Simulation summary

With HSE06 hybrid DFT, we obtain for a two-dimensional structure of SnGeSb4Se8 [C2/m] (2 layers thick) a calculated band gap of 0.54 eV.
Calculations on TaNbC2 (11-20) [P-6m2] (thickness t = 9.0 Å) with DFT-LDA yield a calculated band gap of 0.00 eV.
Calculations on SrCaTe2 [P4/mmm] with HSE06@PBE yield a calculated band gap of 2.49 eV.
Calculations on Au2O3 [Fdd2] with HSE06@PBE yield a calculated band gap of 2.50 eV.
With DFT (PBE), we obtain for a film with its surfaces parallel to the (111) planes of AuBi2 (approximately 8 Å thick, with Sn on the outermost Bi sites) a calculated band gap of 0.00 eV.
With r2SCAN meta-GGA, we obtain for Mg6SeSTe4 [C2/m] a calculated band gap of 1.01 eV.
Calculations on Ba3Sc2S6 [I4/mmm] with r2SCAN meta-GGA yield a calculated band gap of 1.37 eV.
Calculations on B1 NaCl with r²SCANh yield a calculated band gap of 6.47 eV. Experiment gives it a band gap of 8.5 eV (NaCl type).
Calculations on CdHgTe2 [P3m1] with B3LYP+D4 yield a calculated band gap of 0.88 eV.
Calculations on the (11-20) surface of Nb2CN [P3m1] (8.1 Å film) with DFT (PBEsol) yield a calculated band gap of 0.00 eV.
Calculations on Hf3Sb2S3 (10-10) [P-62m] (thickness t = 18.8 Å) with DFT-LDA yield a calculated band gap of 0.00 eV.
With DFT (PBEsol), we obtain for SrFe2O3 [Cmmm] a calculated band gap of 0.00 eV.